First-principles data

compound; symmetry; case; method; remark; result
cinnabar-type mercury selenide; -; -; r²SCAN; -; "electron-phonon coupling λ with 0.05 holes per atom in r2SCAN 0.202; logarithmic mean energy of the phonons that couple with 0.05 holes per atom in r2SCAN 6.0 meV; superconducting temperature by anisotropic theory with 0.05 holes per atom in r2SCAN 0.0 K; superconducting temperature with 0.05 holes per atom in r2SCAN 0.0 K"
scandium hafnium nitride ScHf3N4; Pm-3m, #221; pair: Hf Sc; PET-MAD, in a cluster expansion on structures that the potential relaxed and DFT didn't; -; "share of antisites at 1000 K by a learned potential's cluster expansion 75 %; ordering energy by a learned potential's cluster expansion 0.0 meV per atom"
Ba2La4CuPtO10; Cmmm; -; r²SCAN+U, with HSE06's ε∞; -; static dielectric constant 27.8
lanthanum nickel nitride La2NiN3; Immm, #71; -; r²SCAN; -; "density 7.12 g/cm³; energy above competing phases 23 meV/atom; cohesive energy 5.50 eV/atom; states at Fermi level 0.23 per eV per atom"
zinc beryllium selenide ZnBe2Se3; Cc, #9; -; r²SCAN+rVV10; -; volume 18.7 Å³ per atom
B2 ScCd; Pm-3m, #221; -; r²SCAN; -; "plasma energy in r2SCAN 4.40 eV; resistivity at 300 K of a square wire 8 nm wide in r2SCAN 27.9 μΩ cm; phonon-limited resistivity at 77 K by Ziman's formula in r2SCAN 3.28 μΩ cm; Drude lifetime of the electrons at 300 K in r2SCAN 13.8 fs; rise of the phonon-limited resistivity with temperature at 300 K 0.355 % per K; ratio of the highest to the lowest resistivity by direction in r2SCAN 1.00"
Bi2Mg4O9; P-3c1; -; r²SCAN; -; magnetic moment 0.00 μB per atom
perovskite calcium zirconium sulfide; -; -; derived from AMSET without the carriers' screening of phonons (r²SCAN's bands fitted to HSE06's, with spin-orbit coupling), and from the phonons' Boltzmann equation (r²SCAN+rVV10); -; peak figure of merit with holes at 600 K for the lattice scaled from 300 K 0.158
O7 Rb2 Te3; P-1, #2; -; r²SCAN with the gap of HSE06, with independent particles; -; "film's extinction coefficient k at 193 nm 0.96; film's refractive index n at 193 nm 2.15"
La-Ni-Zn compound LaNi2Zn5; Immm, #71; -; r²SCAN; -; magnetic moment 0.00 μB per atom
titanium osmium boride Ti3OsB4; Amm2, #38; -; r²SCAN; -; "density 7.74 g/cm³; energy above competing phases 224 meV/atom; cohesive energy 6.68 eV/atom; states at Fermi level 0.24 per eV per atom"
strontium scandium gallium oxide Sr8Sc4Ga4O19; Cm, #8; -; r²SCAN; -; formation energy -3.02 eV per atom
scandium zirconium antimonide Sc3Zr2Sb3; P63/mcm, #193; -; r²SCAN+rVV10; -; "ratio of the second-greatest to the greatest of the three principal plasma energies 0.68; share of sunlight that a flat surface absorbs 50 %; transmittance of daylight through a film 10 nm thick 34 %; plasmonic quality −ε1/ε2 at 633 nm 0.00; reflectance at 633 nm 42 %; contrast of the reflectance between polarisations at 633 nm 4 points"
bismuth scandium oxide BiScO4; P2/c, #13; -; HSE06 with spin-orbit coupling where it matters, at 300 K; -; density-of-states mass of the electrons in HSE06 0.44 mₑ
rubidium silver tantalum sulfide Rb2AgTaS4; Fddd, #70; -; HSEsol; -; static dielectric constant 7.3
tantalum nickel boride Ta2NiB2; Immm, #71; -; r²SCAN; -; magnetic moment 0.00 μB per atom
calcium titanium oxide CaTi2O4; Cmcm, #63; start: r²SCAN; G₀W₀@r²SCAN; -; "lifetime of electrons at 2 eV by G0W0 1.5 fs; inelastic mean free path of electrons at 2 eV by G0W0 0.1 nm; lifetime of holes at 2 eV by G0W0 0.9 fs; inelastic mean free path of holes at 2 eV by G0W0 0.2 nm; inelastic mean free path of electrons at 5 eV by G0W0 0.2 nm"
stannite CuZn2InS4; I-42m, #121; -; HSE06+D3; -; volume 19.9 Å³ per atom
barium silver phosphide BaAgP; P63/mmc, #194; -; Boltzmann equation in r²SCAN+rVV10; -; "share of the lattice thermal conductivity that is tunnelling between modes at 300 K by the Boltzmann equation in r2SCAN 2.06 %; ratio of the best direction's lattice thermal conductivity to the worst's at 300 K by the Boltzmann equation in r2SCAN 1.02; lattice thermal conductivity in its worst direction at 300 K by the Boltzmann equation in r2SCAN 4.25 W/(m K); mean width of the phonons, as a share of their frequency, at 300 K by the Boltzmann equation in r2SCAN 1.26 %; mean lattice thermal conductivity at 300 K by the Boltzmann equation in r2SCAN 4.28 W/(m K)"
silver aluminum tin sulfide AgAlSnS4; Imma, #74; -; r²SCAN+rVV10; -; bulk modulus 82 GPa
PS2; P21; -; r²SCAN+rVV10; -; "shear modulus 9 GPa; Young's modulus 23 GPa"
titanium vanadium carbide Ti5VC3; C2/m, #12; -; r²SCAN; -; redness a* less yellowness b* -1.2
Tb2S3; Pnma; -; HSE06+D3; 4f levels left out; calculated least direct gap 1.15 eV
As1 Cd1 P1 Sn1; I212121, #24; -; r²SCAN; -; "density 5.20 g/cm³; energy above competing phases 4 meV/atom; cohesive energy 2.83 eV/atom"